DFT results

Task: estimate the PBEsol+DMFT result for ordered Mo0.5W0.5Fe3 [#12] (2/2 SL).
Answer: max. long-lived d moment (PM state) 2.093 μ_B and largest unscreened (instantaneous) d-shell local moment 2.514 μ_B

Q: What does PBEsol+DMFT give for CrMoB3 [#38] (1/1 SL)?
A: The max. long-lived d moment (PM state) is 0.853 μ_B, the largest unscreened (instantaneous) d-shell local moment is 2.089 μ_B and the quasiparticle mass renormalisation is 1.618.

Q: What does PBEsol+DMFT give for Ti2CuZn3 [#166]?
A: The max. long-lived d moment (PM state) is 0.837 μ_B, the largest unscreened (instantaneous) d-shell local moment is 1.868 μ_B and the quasiparticle mass renormalisation is 1.721.

Q: What does PBEsol+DMFT give for HfVNi2Ge2 [Pmm2] (1 + 1 superlattice)?
A: The max. long-lived d moment (PM state) is 0.988 μ_B, the largest unscreened (instantaneous) d-shell local moment is 2.209 μ_B and the quasiparticle mass renormalisation is 1.637.

Task: estimate the PBEsol+DMFT result for Ti2Fe2Ni2GaAl [#115].
Answer: max. long-lived d moment (PM state) 0.520 μ_B, largest unscreened (instantaneous) d-shell local moment 1.731 μ_B and quasiparticle mass renormalisation 1.612

Q: What does PBEsol+DMFT give for MnCuCo4Sn2 [#123] (2/2 SL)?
A: The max. long-lived d moment (PM state) is 3.301 μ_B and the largest unscreened (instantaneous) d-shell local moment is 3.501 μ_B.

Task: estimate the PBEsol+DMFT result for LaRh2Si2N [I4/mmm].
Answer: max. long-lived d moment (PM state) 0.050 μ_B, largest unscreened (instantaneous) d-shell local moment 1.158 μ_B and quasiparticle mass renormalisation 1.033

Task: estimate the PBEsol+DMFT result for CrAu5 [#65].
Answer: max. long-lived d moment (PM state) 4.484 μ_B and largest unscreened (instantaneous) d-shell local moment 4.545 μ_B

Task: estimate the PBEsol+DMFT result for La2Co2NiPt [#51] (1/1 SL).
Answer: max. long-lived d moment (PM state) 0.533 μ_B, largest unscreened (instantaneous) d-shell local moment 1.518 μ_B and quasiparticle mass renormalisation 1.837

Q: What does PBEsol+DMFT give for HfZrTi2Ir2 [#44] (1/1 SL)?
A: The max. long-lived d moment (PM state) is 0.129 μ_B, the largest unscreened (instantaneous) d-shell local moment is 1.599 μ_B and the quasiparticle mass renormalisation is 1.081.

Q: What does PBEsol+DMFT give for Mn2FeGa [#123]?
A: The max. long-lived d moment (PM state) is 2.082 μ_B and the largest unscreened (instantaneous) d-shell local moment is 2.735 μ_B.

Task: estimate the PBEsol+DMFT result for ordered Ta0.5Nb0.5Al3 [#123] (1/1 SL).
Answer: max. long-lived d moment (PM state) 0.053 μ_B and largest unscreened (instantaneous) d-shell local moment 1.697 μ_B

Task: estimate the PBEsol+DMFT result for Nb2Co4AlGa [#123] (1/1 SL).
Answer: max. long-lived d moment (PM state) 0.547 μ_B, largest unscreened (instantaneous) d-shell local moment 1.700 μ_B and quasiparticle mass renormalisation 2.005

Q: What does PBEsol+DMFT give for Cu3Ni3Li2 [#166] (1/1 SL)?
A: The max. long-lived d moment (PM state) is 0.216 μ_B, the largest unscreened (instantaneous) d-shell local moment is 0.973 μ_B and the quasiparticle mass renormalisation is 1.800.

Task: estimate the PBEsol+DMFT result for CdI2-type nickel dioxide.
Answer: max. long-lived d moment (PM state) 0.000 μ_B and largest unscreened (instantaneous) d-shell local moment 1.195 μ_B

Q: What does PBEsol+DMFT give for Mn6O [#162]?
A: The max. long-lived d moment (PM state) is 0.618 μ_B, the largest unscreened (instantaneous) d-shell local moment is 2.164 μ_B and the quasiparticle mass renormalisation is 1.823.

Task: estimate the PBEsol+DMFT result for MnPtSe2S2 [#10] (4/4 SL).
Answer: max. long-lived d moment (PM state) 3.381 μ_B and largest unscreened (instantaneous) d-shell local moment 3.592 μ_B

Q: What does PBEsol+DMFT give for Ta6RhSb [#200] (1/1 SL)?
A: The max. long-lived d moment (PM state) is 0.087 μ_B, the largest unscreened (instantaneous) d-shell local moment is 1.314 μ_B and the quasiparticle mass renormalisation is 1.018.

Task: estimate the PBEsol+DMFT result for Hf8VMo [#11] (2/2 SL).
Answer: max. long-lived d moment (PM state) 1.858 μ_B and largest unscreened (instantaneous) d-shell local moment 2.500 μ_B

Task: estimate the PBEsol+DMFT result for LaCoGa2Bi [#123].
Answer: max. long-lived d moment (PM state) 0.159 μ_B, largest unscreened (instantaneous) d-shell local moment 1.342 μ_B and quasiparticle mass renormalisation 1.149

Q: What does PBEsol+DMFT give for CoNiPdInSb [#25] (1/1 SL)?
A: The max. long-lived d moment (PM state) is 0.307 μ_B, the largest unscreened (instantaneous) d-shell local moment is 1.380 μ_B and the quasiparticle mass renormalisation is 1.436.

Q: What does PBEsol+DMFT give for niobium diboride (NbB2) [#166]?
A: The max. long-lived d moment (PM state) is 0.009 μ_B, the largest unscreened (instantaneous) d-shell local moment is 1.677 μ_B and the quasiparticle mass renormalisation is 1.063.

Task: estimate the PBEsol+DMFT result for ScRuGa [#74].
Answer: max. long-lived d moment (PM state) 0.151 μ_B, largest unscreened (instantaneous) d-shell local moment 1.491 μ_B and quasiparticle mass renormalisation 1.141

Q: What does PBEsol+DMFT give for Mn2FeGe3 [#65]?
A: The max. long-lived d moment (PM state) is 1.731 μ_B and the largest unscreened (instantaneous) d-shell local moment is 2.466 μ_B.

Task: estimate the PBEsol+DMFT result for Co2Ni2In2BiSb [#6] (1/1 SL).
Answer: max. long-lived d moment (PM state) 0.241 μ_B, largest unscreened (instantaneous) d-shell local moment 1.410 μ_B and quasiparticle mass renormalisation 1.413

Q: What does PBEsol+DMFT give for CaPbCu4O6 [#25] (1/1 SL)?
A: The max. long-lived d moment (PM state) is 0.818 μ_B and the largest unscreened (instantaneous) d-shell local moment is 0.935 μ_B.

Task: estimate the PBEsol+DMFT result for MnFeCo2Ge2 [#26] (1/1 SL).
Answer: max. long-lived d moment (PM state) 3.246 μ_B and largest unscreened (instantaneous) d-shell local moment 3.459 μ_B

Task: estimate the PBEsol+DMFT result for Ir3NiAu [#10] (1/1 SL).
Answer: max. long-lived d moment (PM state) 0.295 μ_B, largest unscreened (instantaneous) d-shell local moment 1.038 μ_B and quasiparticle mass renormalisation 1.317

Q: What does PBEsol+DMFT give for CoPtCu [#12]?
A: The max. long-lived d moment (PM state) is 1.440 μ_B, the largest unscreened (instantaneous) d-shell local moment is 1.809 μ_B and the quasiparticle mass renormalisation is 3.038.

Q: What does PBEsol+DMFT give for Ag2AlFeS4 [#82]?
A: The max. long-lived d moment (PM state) is 3.336 μ_B and the largest unscreened (instantaneous) d-shell local moment is 3.430 μ_B.

Task: estimate the PBEsol+DMFT result for molybdenum phosphide (MoP) [#194].
Answer: max. long-lived d moment (PM state) 0.050 μ_B, largest unscreened (instantaneous) d-shell local moment 1.722 μ_B and quasiparticle mass renormalisation 1.105

Q: What does PBEsol+DMFT give for MnRhCoGa [#216]?
A: The max. long-lived d moment (PM state) is 3.575 μ_B and the largest unscreened (instantaneous) d-shell local moment is 3.737 μ_B.